Simulation summary

Calculations on Mg2Y4MnCrB2 (space group I4/mmm) with MACE-MPA-0 (machine-learned potential) yield an elastic Debye temperature of 315.8 K.
Calculations on Mg2Pd2In3 (space group C2/m) with PBEsol yield an elastic Debye temperature of 256.1 K.
Calculations on Co$_4$P$_4$Te$_3$Se (space group Pc, no. 7) with HSE06 yield an elastic Debye temperature of 500.7 K.
With PBEsol, we obtain for BaPtTeO$_6$ (space group P312, no. 149) an elastic Debye temperature of 325.9 K.
Calculations on BaMgAl$_2$ (space group C2/m, no. 12) with r²SCAN yield an elastic Debye temperature of 279.4 K.
With HSE06, we obtain for Mg$_6$TeSe$_5$ (space group C2/m, no. 12) an elastic Debye temperature of 371.0 K.
Calculations on In$_2$AsSb (space group Pmc2$_1$, no. 26) with PET-OMat-S (machine-learned potential) yield an elastic Debye temperature of 210.3 K.
With SevenNet-0 (machine-learned potential), we obtain for Zr$_3$MoZn$_2$ (space group Cmmm, no. 65) an elastic Debye temperature of 186.9 K.
Calculations on TaRh2Zn (space group I4/mmm) with PBEsol yield an elastic Debye temperature of 361.6 K.
With PBEsol, we obtain for Zr$_3$ZnO (space group Cmcm, no. 63) an elastic Debye temperature of 425.1 K.
With PET-MAD-S 1.6 (machine-learned potential), we obtain for Zr$_2$TiPd$_4$Sb$_4$ (space group I-42m, no. 121) an elastic Debye temperature of 259.7 K.
Calculations on MnCo$_4$Te$_6$ (space group R-3, no. 148) with PET-OMat-S (machine-learned potential) (remark: not the ground state) yield an elastic Debye temperature of 257.6 K.
With PET-OMAD-S (machine-learned potential), we obtain for CsRbSr$_2$Sb$_2$ (space group P4mm, no. 99) an elastic Debye temperature of 120.3 K.
Calculations on Li$_2$TaO$_3$ (space group C2/m, no. 12) with PBEsol yield an elastic Debye temperature of 491.1 K.
Calculations on Hf$_6$C$_5$O (space group C2/m, no. 12) with PBEsol yield an elastic Debye temperature of 547.4 K.
Calculations on Ag2In2SeTe3 (space group C2) with r²SCAN yield an elastic Debye temperature of 164.0 K.
With r2SCAN+D3(BJ), we obtain for CdVO3 (space group P-1) (remark: doubtful) an elastic Debye temperature of 227.4 K.
Calculations on Ir$_2$CuZn$_3$ (space group P2/m, no. 10) with PBEsol (remark: doubtful: it relaxed to a cell whose proportions differ from the given one's by over 8%) yield an elastic Debye temperature of 330.8 K.
Calculations on Ti$_2$Ir$_2$SiGe (space group P-6m2, no. 187) with PBEsol yield an elastic Debye temperature of 389.0 K.
With PBEsol, we obtain for Ta$_5$Cr (space group Cmmm, no. 65) an elastic Debye temperature of 245.8 K.
Calculations on NbPtCu (space group P-6m2, no. 187) with PBEsol yield an elastic Debye temperature of 346.1 K.
With PBEsol, we obtain for SrCaScAgTe$_4$ (space group P2/m, no. 10) an elastic Debye temperature of 210.0 K.
Calculations on Rb$_4$Au$_2$O (space group C2/m, no. 12) with PBEsol yield an elastic Debye temperature of 128.1 K.
Calculations on Fe$_4$Co$_6$Ni$_5$Pd (space group P1, no. 1) with MACE-MPA-0 (machine-learned potential) yield an elastic Debye temperature of 443.6 K.